DFT results

[DD-PBE0 on HSE06 geometries] rutile stannic oxide (space group P42/mnm), substitutional cobalt impurity at the tin site, charge -1, spin 2, about D2h symmetry, nucleus: Sn with 6 O at 2.05 to 2.09 Å, 3.68 Å from the atom with the most spin, mean of 4 alike (remark: the isotropic part lacks core polarization): isotropic ¹¹⁹Sn hyperfine coupling constant A_iso = -3.13 MHz, anisotropic ¹¹⁹Sn hyperfine coupling constant b (A∥ = a + 2b) = -1.52 MHz
[hybrid DFT (HSE06)] alpha-quartz silicon dioxide (space group P3221), complex formed by a substitutional hafnium impurity at the silicon site and a substitutional tin impurity at the silicon site, charge -1, spin 1/2, about C1 symmetry, nucleus: Sn with 4 O at 1.99 to 2.06 Å, part of the defect and with the most spin (remark: a lower, rearranged state exists; the isotropic part lacks core polarization): isotropic ¹¹⁹Sn hyperfine coupling constant A_iso = -14255 MHz, anisotropic ¹¹⁹Sn hyperfine coupling constant b (A∥ = a + 2b) = -223 MHz